## SnSTe (space group P3m1), Sb_Te center (site 2 of 2), 1 in 8
DFT (LDA) results
density of states within about 0.4 eV of the Fermi level: 0.445 states/eV per atom

## B1 CdO(001) surface, 4.7 Å film
DFT (r2SCAN) results
surface energy: 0.77 J/m²
lab value: CdO (Fm-3m): mean surface energy = 0.5 J/m² (rough surface enthalpy from heat of dissolution of powder, heat of solution calorimetry)